DFT results

1. ordered In0.5Ga0.5S0.5Se0.5 in R3m, substitutional I on the S site (I_S) (next to 3 In), 1-in-8 replacement: DFT-LDA (remark: doubtful: the moment doesn't fit the electron count, so bands are partly filled on this k-mesh) cell spin magnetic moment 0.559 μ_B, maximum site-projected spin moment 0.035 μ_B
2. ordered Ge1.5Si1.5N4 in Pm, substitutional Sb on the Si site (Sb_Si) (site 3 of 3), 1-in-6 replacement: SCAN (remark: doubtful) cell spin magnetic moment 0.500 μ_B, maximum site-projected spin moment 0.110 μ_B
3. Ag1 Mn3 N1 in C222, substitutional Mg on the Mn site (Mg_Mn) (site 2 of 2), 1-in-18 replacement: HSE03 cell spin magnetic moment 3.554 μ_B, maximum site-projected spin moment 3.332 μ_B
4. Ge2 Sc2 Te5 in P-3m1, neutral H interstitial (H_i), supercell size: 36 atoms: vdW-DF-cx cell spin magnetic moment 1 μ_B, maximum site-projected spin moment 0.538 μ_B
5. Ge1 N4 Si2 in Imma, neutral Si vacancy (V_Si) (6-fold site), supercell size: 28 atoms: DFT (PBE) (remark: doubtful) cell spin magnetic moment 0.269 μ_B, maximum site-projected spin moment 0.109 μ_B
6. ordered In0.5Al0.5Sb in R3m, neutral Sb vacancy (V_Sb) (next to 3 Al and 1 In), supercell size: 28 atoms: r2SCAN meta-GGA (remark: doubtful: the moment doesn't fit the electron count, so bands are partly filled on this k-mesh) cell spin magnetic moment 0.749 μ_B, maximum site-projected spin moment 0.148 μ_B
7. F1 H4 N1 in P63mc, neutral F vacancy (V_F), supercell size: 36 atoms: r2SCAN meta-GGA cell spin magnetic moment 1 μ_B, maximum site-projected spin moment 0.043 μ_B
8. ordered SnSe0.5S1.5, neutral Se vacancy (V_Se) in a sheet, supercell size: 36 atoms: DFT (PBEsol) (remark: doubtful: the cell's symmetry or starting geometry may have kept it from a lower structure) cell spin magnetic moment 0.000 μ_B, maximum site-projected spin moment 0.000 μ_B